Ti substituting for Al next to Zn substituting for Al in 2H-AlN (charge -1, spin 1/2, about Cs symmetry, nucleus: Ti with 4 N at 1.90 to 2.10 Å, part of the defect and with the most spin) was studied in DFT-HSE06 (remark: not checked against measurements), where its nuclear quadrupole coupling constant CQ of ⁴⁷Ti equals 28.2 MHz and its electric field gradient asymmetry parameter equals 0.86.
C substituting for O next to Ti substituting for Hf in monoclinic HfO2 (charge +1, spin 1/2, on the O site with 3 Hf at a mean 2.08 Å, about C1 symmetry, nucleus: Ti with 1 C at 1.96 Å and 6 O at 1.99 to 2.23 Å, part of the defect, 1.96 Å from the atom with the most spin) was studied in DD-PBE0 on HSE06 geometries (remark: not checked against measurements; this charge is never the stable one), where its nuclear quadrupole coupling constant CQ of ⁴⁷Ti equals -32.0 MHz.
Within DFT-HSE06, Co substituting for Ti in anatase (TiO2) (charge 0, spin 1/2, about C2v symmetry, nucleus: Ti with 6 O at 1.92 to 2.00 Å, 3.03 Å from the atom with the most spin, mean of 2 alike) (remark: not checked against measurements; a lower, rearranged state exists) is found to have a nuclear quadrupole coupling constant CQ of ⁴⁷Ti of -10.7 MHz and an electric field gradient asymmetry parameter of 0.85.
Within r2SCAN on HSE06 geometries, Mg substituting for Si next to Ti substituting for Si in β-Si3N4 (P6_3/m, no. 176) (charge -1, spin 1/2, about C1 symmetry, nucleus: Ti with 4 N at 1.77 to 1.91 Å, part of the defect, 4.59 Å from the atom with the most spin) (remark: not checked against measurements) is found to have a nuclear quadrupole coupling constant CQ of ⁴⁷Ti of -29.1 MHz.
Ga substituting for Si next to Ti substituting for Si in 4H-SiC (4H polytype, charge 0, spin 1/2, on the hexagonal site of Si and the quasi-cubic site of Si, about Cs symmetry, nucleus: Ti with 4 C at 1.97 to 2.01 Å, part of the defect, 3.7 Å from the atom with the most spin) was studied in PBEsol on HSE06 geometries (remark: not checked against measurements; probably depends on the cell's size), where its nuclear quadrupole coupling constant CQ of ⁴⁷Ti equals 14.8 MHz.
Ti on Hf's site next to interstitial H in HfZrO4 (Pc) (polar orthorhombic phase, Hf and Zr in alternate (001) planes, charge 0, spin 1/2, about C1 symmetry, nucleus: Ti with 7 O at 2.08 to 2.36 Å and 1 H at 2.30 Å, part of the defect and with the most spin) was studied in DFT-HSE06 (remark: not checked against measurements), where its nuclear quadrupole coupling constant CQ of ⁴⁷Ti equals 56.8 MHz and its electric field gradient asymmetry parameter equals 0.44.
Co substituting for Ti in antiferrodistortive SrTiO3 (charge -2, spin 3/2, about Ci symmetry, nucleus: Ti with 6 O at 1.82 to 2.05 Å, 3.85 Å from the atom with the most spin, mean of 2 alike) was studied in PBEsol on HSE06 geometries (remark: not checked against measurements; some of the distortion may be the host's own), where its nuclear quadrupole coupling constant CQ of ⁴⁷Ti equals -16.8 MHz.